DFT results

* Ca4ZnO5 (I4, No. 79), +1.5% (001) biaxial strain: r²SCAN strain energy per atom 4.387 meV per atom, average in-plane normal stress (+ tensile, − compressive) 3.677 GPa
* VCo4Ga3 (Cmmm, No. 65), Cmmm configuration, 33% heteroatomic pairs: r2SCAN+rVV10 net magnetic moment μ 0.32 μB/atom